A Ga atom (bonded to 4 O; 3.94 Å from the defect) at interstitial H (charge +1; as a hydroxyl; nearest metals Ga at 2.5 Å, Ga at 2.6 Å, In at 2.7 Å, Ga at 3.2 Å and Ga at 3.4 Å) in amorphous In-Ga oxide (In:Ga = 1:5) was studied in r2SCAN (remark: such values missed their lab check; a learned potential made the glass; includes a lasting rearrangement of the glass), where its C_Q(⁷¹Ga) equals 25.5 MHz and its EFG asymmetry parameter η equals 0.24.